Simulation summary

We ran GGA-PBEsol on a (010)-oriented surface of orthorhombic Fe2SiP (Pmc2_1, No. 26) (17.7 Å thick) (remark: doubtful) and found that its average nearest-neighbor distance is 2.211 Å, its slab thickness between the outermost nuclei is 16.73 Å and its minimum interatomic distance is 2.114 Å.

When rhombohedral TiZrPbSnO6 (R3m, No. 160) is calculated with revPBE+U (remark: doubtful: the cell and its end members may not have kept one structure), the mixing energy relative to Pb2ZrTiO6 and Sn2ZrTiO6 in the R3m structure is 3.033 meV/atom.